| compound | theory | largest V–ligand distance in the first coordination shell [angstrom] |
|---|---|---|
| CrB-type VB | GGA-PBE | 2.333 |